short-circuited W(110)/Pca2_1-Hf0.5Zr0.5O2(001)/W(110) heterostructure, 8 cation planes thick, ordered alloy, bcc W strained to fit the film, abrupt single-domain model, polarization counted from cubic fluorite, polarized from bottom to top, with one O moved from the film's outermost layer into the electrode at the top interface, one per 79 Å², neutral cell, planes counted from the interface that the polarization points away from / r2SCAN+rVV10 (remark: not checked against measurements) / out-of-plane polar offset Δz(cation–anion) at cation plane 2 0.29 Å / out-of-plane polar offset Δz(cation–anion) at cation plane 3 0.30 Å / out-of-plane polar offset Δz(cation–anion) at cation plane 4 0.30 Å / out-of-plane polar offset Δz(cation–anion) at cation plane 5 0.31 Å / out-of-plane polar offset Δz(cation–anion) at cation plane 6 0.31 Å / out-of-plane polar offset Δz(cation–anion) at cation plane 7 0.31 Å
short-circuited Mo(110)/Pca2_1-Hf0.5Zr0.5O2(001)/Mo(110) heterostructure, 8 cation planes thick, ordered alloy, bcc Mo strained to fit the film, abrupt single-domain model, polarization counted from cubic fluorite, with 1/6 O removed for each outermost cation at its top interface, polarized toward the top interface, planes counted from the interface that the polarization points away from / r2SCAN+rVV10 (remark: not checked against measurements) / out-of-plane polar offset Δz(cation–anion) at cation plane 2 0.27 Å / out-of-plane polar offset Δz(cation–anion) at cation plane 3 0.29 Å / out-of-plane polar offset Δz(cation–anion) at cation plane 4 0.29 Å / out-of-plane polar offset Δz(cation–anion) at cation plane 5 0.29 Å / out-of-plane polar offset Δz(cation–anion) at cation plane 6 0.30 Å / out-of-plane polar offset Δz(cation–anion) at cation plane 7 0.30 Å